First-principles data

At the r2SCAN level, Pt6Ba2GeAs in R-3m shows a theoretical band-gap energy of 0.0 eV.

At the BEEF-vdW level, a Mg-on-Ti substitution (Mg_Ti) in CoTiSi in P-62m (dopant: Mg, 16.7%) shows a DOS within ~0.4 eV of EF of 0.693 states/eV per atom.

According to PBEsol, a Si-on-Ga substitution (Si_Ga) (site 2 of 3) in ordered Ga0.75Al0.25As0.5Sb0.5 in P1 (1 out of 12) has a substitution energy of 0.9 eV.

According to PBEsol, the CuAsTe3(110) surface in Cmc2_1 (t_film = 12.4 Å) has a surface energy of 0.2 J m⁻².

According to PBEsol, Ni4Pt3 in R-3m (remark: without LO-TO splitting) has a highest-frequency Γ mode without LO–TO splitting of 289 cm-1.

According to HSE06, the PdIrGe2(010) surface in Pmn2_1 (t_film = 11.1 Å) has a DOS within ~0.2 eV of EF of 0.327 states/eV per atom.

In the lab, CoS (P63/mmc) shows a = 3.38 Å (β hP4) and a density of 5.45 g/cm³ (sulfur-rich CoS1+x, x = 0.04-0.13). At the r2SCAN level, hexagonal cobalt(II) sulfide shows an a of 3.299 Å, a c of 5.231 Å, a crystallographic density Dx of 6.131 g/cm^3, a mean NN distance of 2.310 Å and a shortest interatomic contact of 2.310 Å.

According to GAM, YScCu in P4/nmm (remark: doubtful: it includes the strain energy of another functional's geometry) has a formation energy from the elements of 0.1 eV/atom.

According to HSE12s, a neutral Au vacancy (V_Au) (site 5 of 5) in In6Au5Sb4 in P1 (30-atom simulation cell) has a DOS within ~0.4 eV of EF of 0.346 states/eV per atom.

At the r2SCAN level, CaBa5As6 in Amm2 shows a theoretical band-gap energy of 0.6 eV.

According to HISS, a (110) surface slab of Ru3NbTi2 (roughly 9 Å in thickness, corresponding to a {110} face of the cubic parent) has a work function φ of 4.7 eV.

According to HSEsol, ReMoS4 in Pm has a theoretical band-gap energy of 0.7 eV.

At the PBEsol level, RhNi3Si2 in Pmc21 shows a min. optical phonon freq. at Γ (imag. as negative) of 111.8 cm-1.

At the r2SCAN level, Sc substituting for Nb (next to 8 Nb) in Nb3Ru in P4/mmm (1 in 24) shows a DOS within ~0.4 eV of EF of 0.617 states/eV per atom.

According to HSE06, ordered Mg1.5Zn1.5La in R3m has a DOS within ~0.4 eV of EF of 0.356 states/eV per atom.

At the r2SCAN level, the Sc2N(11-20) surface in P6_3mc (t_film = 6.4 Å) (remark: doubtful: the cells may differ in a second way, such as a distortion that only some of them made, so their differences needn't come from the stated change) shows a surface energy of 1.7 J m⁻².

According to HSE06, Al6CoSi2 in P-62m has a formation energy from the elements of -0.1 eV/atom.

At the optPBE-vdW level, the (001) surface of K2CdGeSe4 in I-42m (16.9 Å film) shows a valence band maximum below the vacuum level of 5.4 eV.

At the HSE06 level, a neutral As-on-In antisite in InGa3PAs3 in Pmm2 (32-atom cell) shows a theoretical largest energy gap near the Fermi level of 0.631 eV and a theoretical energy separation between the highest filled and lowest empty states of 0.631 eV.

At the r2SCAN level, AlLa2Si in Amm2 shows a formation energy from the elements of -0.7 eV/atom.

According to r2SCAN, the (110) surface of AgSn4Se5 in I4/m (6.5 Å film) has a surface energy of 0.3 J m⁻².

According to r2SCAN, ordered ZnSn0.5Si0.5As2 in I-4 has an a of 5.739 Å and a c of 11.34 Å.

According to PBEsol, neutral H at an interstitial site (H_i) in MnHf2Ba3O9 in P-3m1 (30-atom simulation cell) (remark: doubtful: the moment doesn't fit the electron count, so bands are partly filled on this k-mesh) has a total magnetization of the cell of 6.886 μ_B and a highest spin moment of any atom of 3.152 μ_B.

According to LDA, SnWF5 in C2/c (remark: without LO-TO splitting) has a highest-frequency Γ mode without LO–TO splitting of 576 cm-1.